Substitutional yttrium on the hafnium site (Y(Hf)) in ferroelectric orthorhombic hafnium dioxide was studied in HSE06 hybrid DFT, where its shortest Y–O bond length, q = +1 equals 2.11 Å, its off-center displacement of Y (charge state +1) equals 0.25 Å, its shortest Y–O bond length, q = -1 equals 2.14 Å and its off-center displacement of Y (charge state -1) equals 0.05 Å.